{"compound": "amorphous oxide with a metal composition of In:Ga:Zn = 1:4:1", "system": "O atom (of a hydroxyl; neighbours Ga at 1.94 Å (which has 5 O), Ga at 1.95 Å (5 O); H at 0.969 Å; 0.97 Å from the defect) at interstitial H (charge +1; as a hydroxyl; nearest metals Ga at 2.5 Å, Ga at 2.6 Å, Ga at 2.6 Å, Ga at 3.1 Å and Ga at 3.2 Å), 1 eV smearing, energy calibration from the experimental ZnO peak position", "method": "r2SCAN with a full core hole", "remark": "not checked against measurements; a learned potential made the glass", "oxygen K-edge photoabsorption cross section at peak 1 of 3 [Mb]": 1.39, "σ_peak (O K-edge, 2nd of 3 peaks) [Mb]": 0.87, "O K-edge NEXAFS cross section at the 3rd of 3 maxima [Mb]": 0.64}
{"compound": "amorphous In-Ga-Zn oxide (In:Ga:Zn = 3:2:1)", "system": "O atom (bonded to 2 In and 1 Ga; 2.74 Å from the defect) at interstitial H (charge +1; as a hydroxyl; nearest metals Zn at 2.4 Å, Ga at 2.5 Å, Zn at 2.5 Å, In at 2.9 Å and In at 3.1 Å)", "method": "DFT-r2SCAN", "remark": "not checked against measurements; a learned potential made the glass; without the cell's charged background, about 0.2 eV higher per unit of positive charge; with the core hole its sign may differ", "initial-state O 1s core-level shift (CLS) from the mean O binding energy in the defect-free film [eV]": 0.05, "O 1s binding energy shift without final-state effects, relative to the same atom in the absence of the defect [eV]": -0.05}
{"compound": "amorphous HfO2 surface at a coverage of 6.7 OH per nm²", "system": "C atom (bonded to 3 H and C; one of 2 alike) of intact adsorbed SiH3(NEt2), coverage = 0.84/nm2", "method": "r2SCAN+rVV10", "remark": "one small patch, and a learned potential made the glass", "length of the C–H bond [angstrom]": 1.09, "d(C–C) [angstrom]": 1.52, "vertical distance above the highest heavy atom of the adsorbate-free surface [angstrom]": -0.6}
{"compound": "zinc-blende GaAs", "space_group": "F-43m", "system": "Be on Ga's site next to S on As's site, charge 0, atom: Be with 1 S at 2.29 Å and 3 As at 2.30 Å, part of the defect", "method": "DFT-r2SCAN", "ground-state partial charge on beryllium from Bader analysis [e]": 1.56}